First-principles data

Compound  Functional  Separation of the Weyl points nearest the Fermi level by HSE06 [Å⁻¹]  Log10 of the conduction electrons per cm³ at 300 K by HSE06
sulphotsumoite (Bi3Te2S)  HSE06 with spin-orbit coupling  0.00  19.3